Simulation summary

* AgZnCsS₂ [#67]: PBEsol (remark: doubtful) electron band mass 0.36 m_0
* zinc-blende GaAs [F-43m], Mo substituting for Ga, 1 in 16: LDA (remark: doubtful: it includes the strain energy of another functional's geometry) substitutional energy 3.12 eV
* W3MoO8 [Cm], neutral W vacancy (site 3 of 3), 36-atom cell: r2SCAN density of states N(E) averaged over approximately E_F ± 0.4 eV 0.131 states/eV per atom
* Ca₆SrBaSe₈ [#44]: SOGGA ΔE_f -1.95 eV/atom
* Lu₂MgGe₂ [#127], (100) facet, 14.1 Å slab: HSE06 density of states N(E) averaged over approximately E_F ± 0.2 eV 0.211 states/eV per atom
* Ni₂CoWMoSi₄ [#8]: PBEsol density of states N(E) averaged over approximately E_F ± 0.4 eV 0.522 states/eV per atom, VRH shear modulus G 71.17 GPa, Hill-averaged Young's modulus 190.5 GPa, maximum phonon frequency at Γ (simulation cell) 386.1 cm⁻¹, mixing enthalpy with respect to Imm2 W₂CoNi₂Si₄ and Imm2 Mo₂CoNi₂Si₄ 0.374 meV atom⁻¹, ν_VRH 0.338
* GaFeMnV [#216], (110) facet, 8.0 Å slab: r2SCAN+rVV10 (remark: doubtful: it includes the strain energy of another functional's geometry) E_surf 2.00 J m-2
* HgK₂Cl₄ [#12]: PBEsol (remark: doubtful) directional harmonic mean hole mass ⟨1/m_h*⟩⁻¹ 1.459 m_0
* PtSnTiSe₆ [#149]: HSE06 (remark: doubtful: it includes the strain energy of another functional's geometry) ΔE_f -0.67 eV/atom
* Al₂BPAs₂ [#156], (112̄0) facet, 7.5 Å slab: vdW-DF calculated band gap 0.89 eV
* MgCdZn2Se4 [Cm], P substituting for Se (next to 1 Cd, 1 Mg and 2 Zn), 1 in 16: HSE06 (remark: doubtful: it includes the strain energy of another functional's geometry) substitutional energy 2.92 eV
* Tc₂P₃ [#12], (100) facet, 15.3 Å slab: PBEsol E_vac − E_F 5.11 eV
* Pd₃Pt₂Y [#166], (0001) facet, 7.0 Å slab: vdW-DF3-opt1 E_vac − E_F 4.48 eV
* Ba3TaNbTiO9 [P3m1]: PBEsol ΔE_f -3.13 eV/atom
* Pd2Ga2Al [P-3m1], (11-20) surface, 8.4 Å film: HSE06 (remark: doubtful: it includes the strain energy of another functional's geometry) E_surf 1.25 J m-2
* HfSn2S4Se2 [C2/m]: rVV10 bulk modulus B 35 GPa